With r2SCAN + Landauer transport, we obtain for the C54 TiSi<sub>2</sub>(001) homojunction with 3.4 Cl at./nm² at the interface (stack reads bottom to top, no relative rotation of close-packed rows, lattice constants a < b < c) (remark: this method missed its lab check on sharp joins of pure metals; an idealized interface) a specific resistance of 2.04 fΩ m², a mean electron reflection probability of 52.4 % and a Landauer conductance per area of 0.2565 ×10¹⁵ S/m².
With GGA-PBEsol, we obtain for antipolar orthorhombic Hf<sub>0.5</sub>Zr<sub>0.5</sub>O<sub>2</sub> (Pbca) with 6.25% of the cations replaced by Gd and 3.12% of the anions by F (cell and ions relaxed to zero stress, single Hf<sub>15</sub>Zr<sub>15</sub>Gd<sub>2</sub>O<sub>62</sub>F<sub>2</sub> SQS cell) (remark: not checked against measurements) a shortest edge of the pseudocubic cell of 5.030 Å, a middle edge of the pseudocubic cell of 5.089 Å and a longest edge of the pseudocubic cell of 5.254 Å.
Calculations on a Zn atom (bonded to 4 O at 1.90 to 2.08 Å) in amorphous InGaZnO4 of low density (5.24 g/cm³) (defect-free, quenched sample 7) with r²SCAN (remark: such values missed their lab check; a learned potential made the glass; the sign means little, as η is near 1) yield a quadrupole coupling C_Q of ⁶⁷Zn of -20.0 MHz and a field-gradient asymmetry η of 0.90.
With r²SCAN, we obtain for Mn on Cu's site at the coherent twin boundary on (111) in copper (Cu) (#225) (remark: not checked against measurements) a segregation energy (on the site nearest the fault plane, negative if bound) of -0.001 eV and a segregation energy (on the lowest site near the fault, negative if bound) of -0.008 eV.